Simulation summary

formula & symmetry & system & method & effective mass of electrons [m0] \\
\hline
monoclinic GeSi$_2$O$_6$ & C2, No. 5 & ε$_{biax}$ = +2% in the (001) plane, all other strains zero & PBE & 0.55 \\
NaLiTaNbO6 & R3 & - & RPBE & 1.36 \\
Bi$_5$SbSeTe$_8$ & - & 2D sheet, +1% in-plane biaxial strain & revPBE+D3(BJ) & 0.10 \\
Ag5Cl4Br & I4/mmm & - & PBE & 0.26 \\